Computed values

## InZrCu4 (F-43m)
vdW-DF2 results
remark: doubtful: it includes the strain energy of another functional's geometry
E_f: 0.02 eV atom⁻¹

## SrAgSb (P63/mmc)
LAK results
remark: doubtful: it includes the strain energy of another functional's geometry
E_f: -0.77 eV atom⁻¹